Crystal & Space group & System & Method & log₁₀ D*(K) (value or upper bound, 1000 K, 4% K vacancies, uMLIP MD) [cm²/s] & log₁₀ K-ion conductivity (or upper bound) at 1000 K with 4% K vacancies from MD with a universal interatomic potential [S/cm] & Activation energy of potassium self-diffusion with 4% vacancies on the potassium sublattice from molecular dynamics with a universal machine-learning interatomic potential [eV] \\
\hline
KSbTeO6 & Imma & element: K, temperature: 1000, vacancies: 4 & PET-MAD, by classical dynamics & -7.39 & -3.12 & 0.40 \\